Simulation summary

Crystal & Symmetry & Case & Functional & Result \\
\hline
CoN$_2$ & P$\bar{3}$m1 & - & rev-vdW-DF2 & density of states within about 0.2 eV of the Fermi level 0.861 states/eV per atom; mean Fermi velocity 3.195 10⁵ m/s \\
Ta$_3$HfC$_4$ & Pm$\bar{3}$m & - & PBEsol & density of states within about 0.2 eV of the Fermi level 0.286 states/eV per atom \\
Ta2NbSi6 & C222 & +6.75% shear strain between [100] and [001] & WC & density of states within about 0.2 eV of the Fermi level 0.379 states/eV per atom \\
Sb$_4$Bi$_3$Br$_3$ & C2/m & at the lattice parameters of Sb$_4$Bi$_3$Cl$_3$ & PBE & density of states within about 0.2 eV of the Fermi level 0.514 states/eV per atom \\
Al$_2$Sc & Fd$\bar{3}$m & at the lattice parameters of YAl$_2$ & revPBE & density of states within about 0.2 eV of the Fermi level 0.641 states/eV per atom \\
CdSnCs$_2$Br$_3$Cl$_3$ & Pmmm & at the lattice parameters of Cs$_2$SnGeBr$_3$Cl$_3$ & PBEsol & density of states within about 0.2 eV of the Fermi level 0.022 states/eV per atom \\
CuAl4 & I4/mmm & - & PBEsol & density of states within about 0.2 eV of the Fermi level 0.338 states/eV per atom; Drude plasma energy (mean over directions) 9.360 eV; Drude plasma energy (in the basal plane) 9.822 eV; Drude plasma energy (along c) 8.360 eV; resistivity times mean free path, ρλ (mean over directions) 7.005 10⁻¹⁶ Ω m²; resistivity times mean free path, ρλ (in the basal plane) 6.531 10⁻¹⁶ Ω m² \\
Pt2ReGa & Fm-3m & - & LDA & density of states within about 0.2 eV of the Fermi level 1.149 states/eV per atom; mean Fermi velocity 2.922 10⁵ m/s \\